{"compound": "LaMg2Ag4", "space_group": "No. 139", "method": "r2SCAN", "bulk modulus [GPa]": 70}